Computed values

At the HSE06 level, orthorhombic TiMo2Ge6 (C222, orthorhombic) shows an E_f of -0.24 eV atom⁻¹.
According to MACE-MPA-0 (machine-learned potential), a neutral V_{Ni} center in tetragonal ScNi4As2 (P4_2/mnm, tetragonal) (28-atom cell, μi = μi(pure element)) has a formation enthalpy of 0.70 eV.